[r²SCAN+SOC] Ga4PBi2Sb in R3m, No. 160: V/N = 28.2 Å³/atom
[CHGNet 0.3.0 (machine-learned potential)] ordered Ca0.25Sr0.75S in P4/mmm, No. 123, +3% isotropic strain within the (100) plane: V/N = 27.7 Å³/atom
[AM05] NaLi2BiI6 in R3, -1.5% biaxial strain in the (0001) plane: V/N = 35.3 Å³/atom
[PET-OMAD-S (machine-learned potential)] Cu3AlGa2S6 (copper aluminum gallium sulfide) in C2/m, No. 12: V/N = 18.7 Å³/atom
[r2SCAN] chalcopyrite Ga0.5Al0.5P: V/N = 20.4 Å³/atom
[PBEsol] CsAgMgTe2 in I-4m2: V/N = 32.1 Å³/atom
[r2SCAN] SrCa2O3 in P-3m1, at 3 GPa: V/N = 14.5 Å³/atom
[HISS] Nb2WB6 (niobium tungsten boride) in R-3m, No. 166: V/N = 8.9 Å³/atom
[LDA] ordered HgSe0.5S0.5 in P-4m2, No. 115: V/N = 25.8 Å³/atom
[MS1] Cd4SSe2Te in R3m, No. 160: V/N = 29.7 Å³/atom
[PBEsol] cubic antiperovskite SnSr3O, under uniaxial strain of +1.6% in the [001] direction: V/N = 26.6 Å³/atom
[SevenNet-l3i5 (machine-learned potential)] B2NP in R3m, No. 160, +4.5% isotropic strain within the (10-10) plane: V/N = 8.6 Å³/atom